First-principles data

SCAN+rVV10 predicts that a neutral hydrogen interstitial defect (H<sub>i</sub>) in tetragonal CuAsO<sub>4</sub> (space group I-4) (24-atom cell, μ<sub>i</sub> = μ<sub>i</sub>(pure element)) (remark: doubtful: it includes the strain energy of another functional's geometry) has a formation energy of -1.81 eV. PET-OMAD-S (machine-learned potential) predicts that V_{S}[0] in Pt3TeSSe4 (space group P3m1, no. 156) (36-site supercell, all Δμ = 0 relative to the elemental phases) (remark: doubtful: it includes the strain energy of another functional's geometry) has a formation energy of 1.47 eV. PET-OMat-S (machine-learned potential) gives a neutral gallium monovacancy (VGa) in hexagonal GaAuSc (space group P6<sub>3</sub>/mmc) (36-atom cell, μ<sub>i</sub> = μ<sub>i</sub>(pure element)) a formation energy of 1.51 eV. HSE06 gives a neutral nitrogen monovacancy (VN) (4-fold site) in orthorhombic Hf<sub>2</sub>SrN<sub>3</sub> (space group Immm) (30-atom cell, μ<sub>i</sub> = μ<sub>i</sub>(pure element)) (remark: doubtful: it includes the strain energy of another functional's geometry) a formation energy of 3.95 eV. HSE06 gives a neutral tellurium monovacancy (VTe) in hexagonal TeO<sub>3</sub> (space group P6<sub>3</sub>22) (O-rich case, periodic cell with 48 atoms) (remark: doubtful: it includes the strain energy of another functional's geometry) a formation energy of 9.24 eV. r2SCAN predicts that a neutral native scandium interstitial (Sc<sub>i</sub>) in tetragonal Sc<sub>2</sub>YMgO (space group P4/mmm) (30-atom cell, μ<sub>i</sub> = μ<sub>i</sub>(pure element)) has a formation energy of 3.97 eV. r2SCAN predicts that a neutral nickel-on-germanium antisite defect (NiGe) (9-fold site) in orthorhombic Ni<sub>4</sub>TiHf<sub>2</sub>Ge<sub>4</sub> (space group Immm) (33-atom cell, μ<sub>i</sub> = μ<sub>i</sub>(pure element)) has a formation energy of 1.89 eV. HSE06 gives a neutral native silicon interstitial (Si<sub>i</sub>) in trigonal ordered Sn<sub>0.25</sub>Ge<sub>0.125</sub>Si<sub>0.625</sub> (space group P3m1) (64-atom cell, μ<sub>i</sub> = μ<sub>i</sub>(pure element)) (remark: doubtful: it includes the strain energy of another functional's geometry) a formation energy of 2.97 eV. r2SCAN+SOC predicts that a neutral lutetium monovacancy (VLu) in orthorhombic LuB<sub>2</sub>C (space group Pbam) (32-atom cell, μ<sub>i</sub> = μ<sub>i</sub>(pure element)) (remark: doubtful: it includes the strain energy of another functional's geometry) has a formation energy of 4.11 eV. PET-OMat-S (machine-learned potential) predicts that a neutral chlorine monovacancy (VCl) in monoclinic Mn<sub>2</sub>SCl<sub>2</sub> (space group C2/m) (30-atom cell, μ<sub>i</sub> = μ<sub>i</sub>(pure element)) (remark: doubtful: it includes the strain energy of another functional's geometry) has a formation energy of 2.92 eV. PET-OMAD-S+D3(BJ) (machine-learned potential) gives a neutral zinc monovacancy (VZn) in tetragonal Sn<sub>2</sub>ZnBeAs<sub>4</sub> (space group I-42m) (32-atom cell, μ<sub>i</sub> = μ<sub>i</sub>(pure element)) a formation energy of 1.97 eV. r2SCAN predicts that a neutral native boron interstitial (B<sub>i</sub>) in trigonal Pd<sub>6</sub>La<sub>2</sub>B (space group P-3m1) (27-atom cell, μ<sub>i</sub> = μ<sub>i</sub>(pure element)) has a formation energy of 1.17 eV.